Th2CeO6 [Immm], -1.6% axial strain in the [001] direction by r²SCAN -> maximum distance from Ce to its first-shell neighbors 2.401 angstrom
Gd3CeO4 [Amm2], at 10 GPa by GGA-PBE -> maximum distance from Ce to its first-shell neighbors 2.272 angstrom, (V − V0)/V0 -8.532 %